Simulation summary

r2SCAN+rVV10 run on clean C54-TiSi2(001), Ti atom (in Cl3Ti; bonded to 3 Cl, and to 2 Si and 2 Ti of the surface) of reacted TiCl4 (split into Cl3Ti (on Si and Ti) and Cl (on Ti)), coverage = 0.64/nm2 (remark: the thin slab distorts; the surface is metastable, as it has a lower form; other products may be lower) finished: shortest bond length Ti-Cl = 2.35 Å, longest bond length Ti-Cl = 2.51 Å, shortest bond length Ti-Si (to the surface) = 2.38 Å, longest bond length Ti-Si (to the surface) = 2.59 Å, shortest bond length Ti-Ti (to the surface) = 3.05 Å, longest bond length Ti-Ti (to the surface) = 3.09 Å
r2SCAN+rVV10 run on B-doped layered hexagonal Al0.67Sc0.33N (16.7% of cation sites, layers held flat), epitaxial constraint: wurtzite-phase (0001), biaxial strain +3%, single quasirandom configuration, Al24Sc16B8N48 finished: volume per cation site = 21.90 Å³, c/a ratio = 1.389, mean in-plane stress (positive if tensile) = 0.8 GPa
DFT-r2SCAN run on amorphous InGaZnO4 of low density (5.24 g/cm³), In atom (bonded to 5 O; 3.67 Å from the defect) at interstitial H (charge -1; as H on metal; nearest metals Ga at 1.6 Å, Ga at 1.8 Å, Ga at 2.6 Å, Zn at 2.7 Å and Zn at 3.4 Å) (remark: not checked against measurements; a learned potential made the glass; usually not the lowest form at this charge; without the cell's charged background, about 0.2 eV higher per unit of positive charge; with the core hole its sign may differ) finished: initial-state In 1s binding-energy shift (relative to its element's mean in the defect-free film) = -0.20 eV, initial-state In 1s binding-energy shift (relative to the same atom without the defect) = -0.16 eV
r2SCAN+rVV10 run on (2×1) Si(100) with H on every dimer atom, one each, etch step (*Si)Si(OH)3 + H2O(g) → *SiH + Si(OH)4(g) (H2O breaking the last Si-Si back bond; once the site has reacted with 2 H2O), periodic surface cell, 1.18 nm² in area (remark: this method missed its lab check on barriers; a higher saddle may lie on the way) finished: activation barrier (from the adsorbed state) = 1.38 eV, transition-state energy (relative to the separated reactants) = 0.91 eV, reverse barrier (from the adsorbed products) = 2.40 eV
rev-vdW-DF2//r2SCAN+rVV10 run on fluorinated wurtzite-phase ZnO(0001) precovered with 5.6 F atoms/nm² in bridging positions, where 1.8 O atoms/nm² have each been exchanged for 2 more F atoms, reaction O(surface) + 2 HF(g) → 2 F(surface) + H2O(g), periodic surface cell, 1.08 nm² in area (remark: not checked against measurements; a rebuilt layer, which a real surface needn't reach; the polar slab has an unscreened field) finished: mean reaction energy (from zero up to this coverage) = -1.51 eV, mean reaction energy (from 0.9 per nm² up to this coverage) = -1.43 eV
rev-vdW-DF2 run on N2H4(ads) → 2 NH2(ads) on Mo(110) with 8.9 preadsorbed Cl atoms per nm², slab area 1.12 × 10⁻¹⁴ cm² per cell (remark: the layer rearranges into a higher form than its reference, and a lower one may exist) finished: N-N distance in the transition state (breaking bond) = 1.87 Å, magnitude of the transition state's imaginary frequency (rigid slab) = 486 cm-1, net Bader charge on the adsorbate in the transition state = -0.21 e, zero-point correction to the forward barrier = -0.13 eV
transition-state theory on ωB97M-V//r2SCAN+rVV10 run on amorphous SiO2 with 4.1 OH per nm², carrying the product of O-H* + Ru(dmpd)2 → O-Ru(dmpd)* + Hdmpd, reaction Ru(dmpd)* + H2 → RuH* + Hdmpd, 1.45 nm² supercell, gas pressure 10 Pa (remark: not checked against measurements; a spin crossing wasn't calculated; one patch of a glass that a learned potential made; the precursor's own reaction is doubtful; the slab has a lower form) finished: Arrhenius activation energy of the reaction from the adsorbed state (250 °C) = 0.39 eV, log10 of the rate constant of the reaction from the adsorbed state in s⁻¹ (250 °C) = 9.4, log10 of the reverse rate constant in s⁻¹ (250 °C) = 11.9, log10 of the forward rate per site in s⁻¹, ignoring the reverse reaction (250 °C) = 4.0
DFT-r2SCAN run on amorphous phase of In-Ga-Zn-O with 1:3:6 cation stoichiometry, O atom (bonded to 1 In, 1 Ga and 2 Zn; 3.08 Å from the defect) at interstitial H (charge -1; as a hydroxyl; nearest metals Zn at 2.4 Å, Zn at 2.7 Å, In at 2.7 Å, In at 2.7 Å and In at 2.8 Å) (remark: such values missed their lab check; a learned potential made the glass; metals trap two of the electrons, and in HSE06 such forms are almost never as stable as charge +1; includes a lasting rearrangement of the glass) finished: quadrupole coupling C_Q of ¹⁷O = -2.03 MHz, field-gradient asymmetry η = 0.48